When Au substituting for Pd (next to 3 Al and 8 Mg) in Mg4Pd2GaAl (P-6m2) (1 in 8) is calculated with AM05 (remark: doubtful), the density of states within about 0.4 eV of the Fermi level is 0.260 states/eV per atom.
We ran PBEsol on a substitutional iron impurity at the chromium site (Fe_Cr) in beta-Cr2N (P-31m, #162) (doped with 5.56% iron) and found that its density of states within about 0.4 eV of the Fermi level is 1.065 states/eV per atom, its spin polarisation near the Fermi level is -1.90 %, its net spin moment of the cell is 1.254 μB and its largest spin moment on one atom is 1.246 μB.
We ran HSE06+D3(BJ) on PtPd3Te4Se4 (Cm, #8) and found that its density of states within about 0.4 eV of the Fermi level is 0.318 states/eV per atom.
When a neutral nitrogen monovacancy (V_N) (site 2 of 2) in Zr8Ga4CN3 (P-3m1, #164) (simulation box of 48 atoms) is calculated with TASK, the density of states within about 0.4 eV of the Fermi level is 0.359 states/eV per atom.